compound  symmetry  case  functional  volume [Å^3/atom]
YTiTa2O8  I-4  -  HSE06  11.3
Mo15Sn2Se19  R-3c  -3% biaxial strain in the (0001) plane  PBEsol  20.7
PdCu6Al7 intermetallic  P2/m  -  r2SCAN  13.1
Sc4Hf2TlIn intermetallic  P4/mmm  +1.5% equibiaxial strain in (001)  PBEsol  22.3